Simulation summary

crystal  case  theory  remark  result
5-layer stack of WS2 in AbA BcB CaC AcA CbC stacking  sites lettered from the bottom, anions in capitals  LDA  not checked against measurements  spacing between the facing atomic planes of layers 1 and 2 (from the bottom) 2.936 Å; spacing between the facing atomic planes of layers 2 and 3 (from the bottom) 2.940 Å; spacing between the facing atomic planes of layers 3 and 4 (from the bottom) 2.953 Å; spacing between the facing atomic planes of layers 4 and 5 (from the bottom) 2.938 Å
6-monolayer-thick MoS₂ film stacked AbA/BcB/AbA/BcB/AbA/BcB from bottom to top  sites lettered from the bottom, anions in capitals  LDA  not checked against measurements  spacing between the facing atomic planes of layers 1 and 2 (from the bottom) 2.888 Å; spacing between the facing atomic planes of layers 2 and 3 (from the bottom) 2.899 Å; spacing between the facing atomic planes of layers 3 and 4 (from the bottom) 2.901 Å; spacing between the facing atomic planes of layers 4 and 5 (from the bottom) 2.899 Å; spacing between the facing atomic planes of layers 5 and 6 (from the bottom) 2.890 Å
a 5-layer stack of BN in Ab Ca Bc Cb Bc stacking  sites lettered from the bottom, anions in capitals  optB86b-vdW  not checked against measurements  spacing between the facing atomic planes of layers 1 and 2 (from the bottom) 3.258 Å; spacing between the facing atomic planes of layers 2 and 3 (from the bottom) 3.247 Å; spacing between the facing atomic planes of layers 3 and 4 (from the bottom) 3.259 Å; spacing between the facing atomic planes of layers 4 and 5 (from the bottom) 3.270 Å
a stack of WS2, MoS2 and WS2 (bottom to top) in AbA BaB AbA stacking  sites lettered from the bottom, anions in capitals, strained to a common lattice  r2SCAN+rVV10  not checked against measurements  spacing between the facing atomic planes of layers 1 and 2 (from the bottom) 3.126 Å; spacing between the facing atomic planes of layers 2 and 3 (from the bottom) 3.126 Å
AbA-BcB-AbA-BcB-stacked 4-layer MoSe₂  sites lettered from the bottom, anions in capitals  optB86b-vdW  not checked against measurements  spacing between the facing atomic planes of layers 1 and 2 (from the bottom) 3.166 Å; spacing between the facing atomic planes of layers 2 and 3 (from the bottom) 3.169 Å; spacing between the facing atomic planes of layers 3 and 4 (from the bottom) 3.169 Å
4-layer stack of InSe in AbbA BaaB AccA CaaC stacking  sites lettered from the bottom, anions in capitals  LDA  not checked against measurements  spacing between the facing atomic planes of layers 1 and 2 (from the bottom) 2.948 Å; spacing between the facing atomic planes of layers 2 and 3 (from the bottom) 2.863 Å; spacing between the facing atomic planes of layers 3 and 4 (from the bottom) 2.947 Å
5-layer stack of WSe2 in AbA BcB AbA BcB CaC stacking  sites lettered from the bottom, anions in capitals  r2SCAN+rVV10  -  spacing between the facing atomic planes of layers 1 and 2 (from the bottom) 3.277 Å; spacing between the facing atomic planes of layers 2 and 3 (from the bottom) 3.271 Å; spacing between the facing atomic planes of layers 3 and 4 (from the bottom) 3.271 Å; spacing between the facing atomic planes of layers 4 and 5 (from the bottom) 3.278 Å
a 5-layer stack of H-MoTe2 in AbA BcB AbA BcB AbA stacking  sites lettered from the bottom, anions in capitals  rev-vdW-DF2  not checked against measurements  spacing between the facing atomic planes of layers 1 and 2 (from the bottom) 3.441 Å; spacing between the facing atomic planes of layers 2 and 3 (from the bottom) 3.446 Å; spacing between the facing atomic planes of layers 3 and 4 (from the bottom) 3.446 Å; spacing between the facing atomic planes of layers 4 and 5 (from the bottom) 3.441 Å
3-layer stack of WSi2N4 in AbBcBbA BcCaCcB AbBcBbA stacking  sites lettered from the bottom, anions in capitals  optB86b-vdW  not checked against measurements  spacing between the facing atomic planes of layers 1 and 2 (from the bottom) 2.989 Å; spacing between the facing atomic planes of layers 2 and 3 (from the bottom) 2.989 Å
stack of MoSe2, MoSe2 and WSe2 (bottom to top) in AbA CaC BcB stacking  sites lettered from the bottom, anions in capitals, strained to a common lattice  optB86b-vdW  not checked against measurements  spacing between the facing atomic planes of layers 1 and 2 (from the bottom) 3.167 Å; spacing between the facing atomic planes of layers 2 and 3 (from the bottom) 3.180 Å